Simulation summary

Stillinger-Weber (force field) predicts that Cd3ZnSe4 [P3m1] (+1.5% uniaxial strain along [11-20]) has an E_strained − E_unstrained of 1.560 meV/atom and a uniaxial stress σ (positive in tension) of 1.268 GPa.
r2SCAN gives B2NAs [P-4m2] (+1% biaxial strain in the (110) plane) an E_strained − E_unstrained of 2.678 meV/atom and an avg. in-plane stress (+ = tension) of 4.667 GPa.
MACE-MPA-0 (machine-learned potential) predicts that rock-salt LaN [Fm-3m] (under uniaxial strain of +1.2% in the [001] direction) has an E_strained − E_unstrained of 1.092 meV/atom and a uniaxial stress σ (positive in tension) of 1.540 GPa.
GFN1-xTB (tight binding) predicts that rhombohedral In₇P₅As₂ [R3m] (under biaxial strain of +1.5% in the (0001) plane, other dimensions fixed) has an E_strained − E_unstrained of 5.285 meV/atom and an avg. in-plane stress (+ = tension) of 2.021 GPa.
PET-OMat-S (machine-learned potential) gives hexagonal Sn₆Mn₆Hf [P6/mmm] (under biaxial strain of +1.5% in the (0001) plane, other dimensions fixed) an E_strained − E_unstrained of 5.599 meV/atom and an avg. in-plane stress (+ = tension) of 3.269 GPa.
AM05 predicts that InGaN2 [P3m1] (+2.4% uniaxial strain along [0001], other dimensions held) has an E_strained − E_unstrained of 7.051 meV/atom and a uniaxial stress σ (positive in tension) of 7.015 GPa.
PBE predicts that rhombohedral SiGe [R-3m] (under biaxial strain of +3% in the (10-10) plane, other dimensions fixed) has an E_strained − E_unstrained of 21.75 meV/atom and an avg. in-plane stress (+ = tension) of 4.899 GPa.
GFN1-xTB (tight binding) predicts that rhombohedral NiCo₃Si₈ [R-3m] (under uniaxial strain of -0.5% in the [11-20] direction) has an E_strained − E_unstrained of 0.116 meV/atom and a uniaxial stress σ (positive in tension) of -0.558 GPa.
PBEsol predicts that trigonal Mg₂SrCO [P3m1] ((10-10)-plane biaxial strain: -2.4%) has an E_strained − E_unstrained of 8.460 meV/atom and an avg. in-plane stress (+ = tension) of -3.766 GPa.
PBE predicts that tetragonal Ge₅SiN₈ [I-4] (under biaxial strain of +3% in the (001) plane, other dimensions fixed) (remark: doubtful) has an E_strained − E_unstrained of 25.59 meV/atom.
PBEsol predicts that Al2NP [P3m1] (+0.5% biaxial strain in the (0001) plane) has an E_strained − E_unstrained of 0.510 meV/atom and an avg. in-plane stress (+ = tension) of 1.141 GPa.
PBE gives cubic WO₃ [Pm-3m] (under uniaxial strain of +3% in the [111] direction) an E_strained − E_unstrained of 7.477 meV/atom and a uniaxial stress σ (positive in tension) of 5.869 GPa.
PBEsol predicts that MgCd2SeTe2 [Cm] (+1.5% uniaxial strain along [010]) has an E_strained − E_unstrained of 0.800 meV/atom and a uniaxial stress σ (positive in tension) of 0.577 GPa.
PBEsol predicts that orthorhombic VTaIn₂O₈ [Amm2] (+2.4% axial strain along [010] at fixed cross-section) has an E_strained − E_unstrained of 4.315 meV/atom and a uniaxial stress σ (positive in tension) of 4.426 GPa.
PET-OMat-S+D3(BJ) (machine-learned potential) gives tetragonal PbZrBa₂O₆ [P4/mmm] (+2% axial strain along [110] at fixed cross-section) an E_strained − E_unstrained of 4.383 meV/atom and a uniaxial stress σ (positive in tension) of 4.428 GPa.
rigid-ion Morse (force field) predicts that cubic TiSiO₄ [F-43m] ((001)-plane biaxial strain: -0.75%) has an E_strained − E_unstrained of 0.634 meV/atom and an avg. in-plane stress (+ = tension) of -0.680 GPa.